DFT results

crystal, space group, system, theory, remark, result
gaseous GaMe2(nPr), -, name: dimethyl(propyl)gallium, B2GP-PLYP-D3(BJ)//ωB97X-D3(BJ), not checked against measurements, adiabatic ionization energy 8.01 eV
elementary step Al(CH₃CH(CH₂)CH₃)3Cl* → Al(CH₃CH(CH₂)CH₃)3* + Cl* over the Al–Co-terminated (110) surface of CoAl, -, -, rev-vdW-DF2, "this method missed its lab check; the program warned about an electronic state; the barrier may be too low, as DFT didn't follow the whole path", activation energy (Ea) relative to the adsorbed reactant state 0.23 eV
"amorphous multicomponent oxide with In, Ga and Zn cations in a mole ratio of 3:1:1", -, "In atom (bonded to 6 O; 3.07 Å from the defect) at interstitial H (charge -1; as a hydroxyl; nearest metals In at 2.5 Å, Zn at 2.7 Å, In at 2.7 Å, In at 2.8 Å and In at 3.1 Å)", LAK on r2SCAN geometries, "such values missed their lab check, which had only other elements; a learned potential made the glass; it may ionize in a larger cell; metals trap two of the electrons, and in HSE06 such forms are almost never as stable as charge +1; includes a lasting rearrangement of the glass", ¹¹⁵In quadrupolar coupling constant C_Q 88 MHz
"amorphous Si₄₀C₄₄H₆₀ (SiC:H, [H] = 42 at.%)", -, "reaction Si-Si + HF → Si-F + H-Si of one molecule with one Si-Si bond, at one 2.21 Å bond picked as typical, with the attacked Si bonded to 1 H, 2 C and 1 Si, and the leaving Si to 3 C and 1 Si at angles of 88°, 100° and 115° to the bond, with the molecule beside it, before it reacts", r2SCAN+rVV10, the glass is a bond-switching model, distance between the attacked and leaving Si atoms 2.21 Å; Si–F distance (attacked atom to the molecule's F) 4.45 Å; separation between the incoming molecule's F and the transferred H 0.97 Å; distance between the leaving Si and the transferred H 6.09 Å
a-WO₃ surface (4.1 OH nm⁻²) representing the native oxide of tungsten, -, "reaction O-H* + RuO4 → O* and (RuO4·H)*, supercell area of 1.46 nm²", HSE06-D3(BJ)//r2SCAN+rVV10, r2SCAN+rVV10 missed its lab check on barriers; one patch of a glass that a learned potential made, activation energy from the adsorbed state 1.24 eV; apparent barrier (transition state vs. separated reactants) 0.66 eV
amorphous HfO2 with 6.7 OH per nm², -, "reaction O-H* + Ru(tmm)(CO)3 → O-Ru(CO)3(tmm·H)* (Ru(tmm)(CO)3 = tricarbonyl(trimethylenemethane)ruthenium) at a full inhibitor layer of butylphosphonic acid (bound by BuPO3H2 + OH* → PC4H10O3* + H2O; 3.3 per nm²), 1.19 nm² cell", rev-vdW-DF2//r2SCAN+rVV10, not checked against measurements; one patch of a glass that a learned potential made, "reaction energy before product desorption, relative to the separated reactants 0.85 eV"
"Si(111), with one H on each top Si atom", -, "ordered monolayer of the alkene C6H12 (Si-H* + R-CH=CH2 → Si-CH2CH2R*, R = butyl), 3.13 molecules per nm², 2 per cell", BEEF-vdW on rev-vdW-DF2 geometries, not checked against measurements, "per-molecule reaction energy ΔEr (from the uncoated surface and gaseous reactant, ΔEr < 0 favorable) -1.44 eV"
"amorphous multicomponent oxide with In, Ga and Zn cations in a mole ratio of 1:1:2", -, "Zn atom (neighbours O at 1.93, 1.98, 2.00 and 2.02 Å; nearest metal In at 2.99 Å; 2.81 Å from the defect) at interstitial H (charge +1; as a hydroxyl; nearest metals Zn at 2.6 Å, In at 2.6 Å, In at 2.8 Å, Zn at 2.8 Å and Ga at 3.0 Å)", r2SCAN ΔSCF, "not checked against measurements; a learned potential made the glass; without the cell's charged background, about 0.2 eV higher per unit of positive charge", Zn 2p XPS binding energy shift vs. the mean over Zn atoms in the defect-free film 0.12 eV
"short-circuited Pt/BaTiO₃/Pt heterostructure (tetragonal P4mm film, all layers (001)-oriented)", -, "16 cation planes thick, ending in TiO2 below and BaO above, fcc Pt strained to fit the film, abrupt single-domain model, polarized toward the top interface, reached by spontaneous reversal from the opposite polarity, at the interface that the polarization points toward", r2SCAN+rVV10, not checked against measurements, out-of-plane separation Δz between the film's outermost cations and the electrode's terminating plane 3.14 Å; intralayer buckling of the electrode's 1st layer 0.07 Å; areal Bader charge density of the nearer half of the electrode -1.76 e/nm²; average Bader charge of the film's outermost O atoms -1.22 e; maximum height of the film's O atoms above its outermost cation plane -0.19 Å
aqueous Ge–Si oxidation reaction between H₂O₂ and the GeH(SiH₃)₂–SiH₃ molecular cluster model of SiGe, -, "microsolvated by 3 additional waters, 1 mol/L etchant, concerted oxidation", r2SCAN-D4/SMD//B3LYP-D4, this method missed its lab check, "G(reactant complex) − G(separated reactants) at 25 °C 30.4 kJ/mol; Gibbs energy of the transition state relative to the separated reactants (Ge-O forms, Si-O forms, Ge-Si breaks, O-O breaks and 4 H transfers, 25 °C) 88.2 kJ/mol; product-complex free energy at 25 °C, referenced to the free reactants -380.8 kJ/mol"
"aqueous conversion of [Cd(C2H4NO2)(H2O)4]⁺ (octahedral, singlet, ligand bound by 1 amine N and 1 carboxyl O) to [Cd(C2H4NO2)(H2O)5]⁺ (pentagonal bipyramidal, singlet, ligand bound by 1 amine N and 1 carboxyl O)", -, "balanced by liquid water; ligand, in any protonation state: glycinate", ωB97M-V/SMD//B3LYP-D4 with 12 explicit outer waters and a learned potential's vibrations, not checked against measurements; unsure by about 10 kJ/mol, standard Gibbs energy difference (products − reactants) at 25 °C 10.0 kJ/mol
NiSi₂, Fm3̄m, sulfur replacing nickel (S_Ni), r2SCAN meta-GGA, not checked against measurements, triply degenerate eigenvalue of the elastic dipole tensor (> 0 for dilatation of the crystal) 12.8 eV